Calculated properties

Task: estimate the PBEsol ΔSCF on r²SCAN+rVV10 geometries result for a surface Zn atom (bonded to 3 O, and to N of the adsorbate; 1.2 Å below the adsorbate-free surface's top heavy atom; one of 2 alike) beside the adsorbed product of the step O-H* + Sn(tBu)(NMe2)3 → O-Sn(tBu)(NMe2)2* + HNMe2 on hydroxylated wurtzite ZnO(0001) (5.6 bridging OH/nm²) (adsorbed at an areal density of 0.92/nm²) (remark: its lab check passed, but had no case like this; the slab has an unscreened polarization field; the slab's own field lowers the top's lines by roughly 0.2 eV against the substrate's; the product may have lower forms).
Answer: Zn 2p3/2 CLS relative to the substrate component 0.04 eV